Calculations on a neutral Cu vacancy (next to 4 Ag, 2 Al and 6 Cu) in Ag6Cu5Al (Amm2) (36-atom cell) with DFT (PBEsol) yield an average DOS within approximately ±0.4 eV of the Fermi level of 0.318 states/eV per atom.

With HSE06 hybrid DFT, we obtain for the (11-20) surface of CdHgS₂ (P3m1, #156) (slab thickness = 10.4 Å) a calculated band gap of 2.09 eV.

With HSE06 hybrid DFT, we obtain for silver at the gold position (next to 2 Au, 2 In and 3 Sn) in Au₄InSn₂ (Pbam, #55) (1-in-16 replacement) a substitutional energy of 0.38 eV.

With r²SCAN+rVV10, we obtain for stannite Cu₂HgGeTe₄ a heat of formation of -0.12 eV/atom.